DFT results

1. AuS$_5$Sr$_2$U (Cmc2$_1$): r²SCAN spin polarisation of current 16 %
2. O$_3$RuSr (P6$_3$/mmc): r²SCAN mean interband ε2 from 800 to 2500 nm 9.5
3. BaCaCoF$_6$ (P$\bar{3}$1c): r²SCAN+U electron density of states mass 34 m_e, effective density of conduction states at 300 K 5e+21 per cm³, distance to the next conduction band of its spin 0.00 eV, distance to the conduction bottom of the other spin 0.56 eV, hole density of states mass 32 m_e, effective density of valence states at 300 K 4.6e+21 per cm³
4. CdH$_{10}$N$_4$O$_8$S$_2$ (P$\bar{1}$): r²SCAN+rVV10 elastic constant (C44) 11.0 GPa, elastic constant (C55) 15.9 GPa, elastic constant (C66) 33.4 GPa, elastic constant (C14) -1.2 GPa, elastic constant (C15) 2.0 GPa, elastic constant (C16) -4.9 GPa
5. CaGe$_2$NiPt (I$\bar{4}$m2): r²SCAN mean Bader charge (Ca) 1.43 e, mean Bader charge (Ni) -0.13 e, mean Bader charge (Pt) -1.07 e, mean Bader charge (Ge) -0.11 e
6. rock-salt LaTe: r²SCAN+rVV10 reflectance (450 nm) 12 %, reflectance (550 nm) 21 %, reflectance (633 nm) 28 %, reflectance (650 nm) 27 %
7. La$_5$MgSc$_2$ (I4mm): r²SCAN field gradient Vzz (Sc) 0.88 ×10²¹ V/m², field gradient's asymmetry (Sc) 0.15, quadrupole coupling size (Sc) 4.66 MHz, highest NQR line (Sc) 0.996 MHz, field gradient Vzz (Mg) -0.24 ×10²¹ V/m², field gradient's asymmetry (Mg) 0.00
8. ZrTe2I2 (C2/m): r²SCAN+rVV10 mean Bader basin volume (Zr) 14.7 Å³, mean Bader basin volume (Te) 38.3 Å³, mean Bader basin volume (I) 41.7 Å³
9. AuSc$_2$Zn$_2$ (I4mm): r²SCAN absorption of a small sphere in water (400 to 700 nm) 14 μm²/μm³, absorption of a small sphere in water (700 to 1350 nm) 3.6 μm²/μm³
10. GdHI$_2$ (P6$_3$/mmc): r²SCAN+rVV10 shifted to the HSE06 gap refractive index at 589 nm (across c) 2.33, refractive index at 589 nm (along c) 2.31
11. Cr2RhN (R3m): r²SCAN plasma frequency 2.39 eV, rms Fermi velocity 2.11 ×10⁵ m/s, resistivity times mean free path 20.6 ×10⁻¹⁶ Ω m², lowest plasma frequency 1.58 eV, highest plasma frequency 2.71 eV, resistivity times mean free path along best axis 17.3 ×10⁻¹⁶ Ω m²
12. Sr9Tl4H (I4/m): r²SCAN nearest neighbours (Sr–H) 2.83 Å, nearest neighbours (Sr–Tl) 3.34 Å
13. ZnIn2SnSb4 (I-42m): HSE06 theoretical least direct gap 0.41 eV, theoretical band gap with spin-orbit coupling 0.15 eV, theoretical least direct gap with spin-orbit coupling 0.15 eV
14. CsGeSbTe$_3$ (P2$_1$/m): HSE06 theoretical least direct gap 1.32 eV, theoretical band gap with spin-orbit coupling 0.91 eV, theoretical least direct gap with spin-orbit coupling 1.14 eV
15. Cs$_2$Pd$_4$S$_{17}$U$_6$ (P4/mnc): r²SCAN formation energy -1.47 eV per atom
16. NP$_2$Ru$_2$Sr$_2$ (C2/m): r²SCAN permittivity at 633 nm (ε1) 0.50, permittivity at 633 nm (ε2) 13